Calculations on a recoiling Si atom in Si (space group Fd-3m) (bonded to 4 Si, 144-atom cell at 0 K, kicked along [-0.17 -0.23 1], 39° from pointing at a bonded neighbour, on a line that passes 1.5 Å from the Si atom 1.8 Å ahead, one trajectory after a recoil of 20.6 eV) with RPBE on r2SCAN geometries (remark: not checked against measurements) yield a highest potential energy of any trajectory frame, referenced to the ideal crystal of 15.77 eV.

Calculations on a primary knock-on oxygen atom in O2 Si1 (low-quartz structure, struck atom bound to 2 Si, 0 K box of 180 atoms, launched with 18.8 eV of kinetic energy away from one neighbour ca. 3° off their bond line, 43° off a direct hit on a bonded atom and 109° off the c axis, Si lying 1.2 Å ahead at a lateral offset of 1.1 Å, one simulation) with RPBE on r2SCAN geometries (remark: not checked against measurements) yield a highest potential energy of any trajectory frame, referenced to the ideal crystal of 13.77 eV.

With PBEsol on r2SCAN geometries, we obtain for a primary knock-on nitrogen atom in N4 Si3 (β-Si3N4 structure, single trajectory of a PKA given 15.7 eV, initially on a threefold axis and coordinated by 3 Si, 182-atom supercell, T = 0 K, recoil direction [-0.17 -0.01 0.19 -1], 70° from the direction to a bonded neighbor, impact parameter 1.2 Å with the N atom 3.8 Å ahead) (remark: not checked against measurements) a highest potential energy of any trajectory frame, referenced to the ideal crystal of 12.22 eV.

Calculations on a recoiling C atom in SiC (space group F-43m) (bonded to 4 Si, 184-atom cell at 0 K, kicked about 3° off [100], 52° from pointing at a bonded neighbour, on a line that passes 0.2 Å from the C atom 4.3 Å ahead, one trajectory after a recoil of 18.8 eV) with r2SCAN (remark: not checked against measurements) yield a highest potential energy of any trajectory frame, referenced to the ideal crystal of 16.85 eV.